DFT results

According to LAK, tetragonal In2ScAg2Pd (space group I4/mmm, tetragonal) (remark: doubtful: it includes the strain energy of another functional's geometry) has an enthalpy of mixing ΔH_mix from the P4/mmm end members In2ScPd3 and In2ScAg3 of -16.34 meV per atom.